Compound	Case	Method	Remark	Shortest Bi-Bi distance within the cluster [Å]	Shortest distance to a surface S atom [Å]	Net Bader charge on the cluster [e]	Net Hirshfeld spin moment on the cluster [μB]	Adhesion energy against the free cluster frozen in this shape (positive if bound) [eV]
a 6-atom Bi cluster on monolayer WS2	lowest flat-lying form	r2SCAN+rVV10	the program warned about an electronic state	2.85	3.48	0.36	0.1	1.42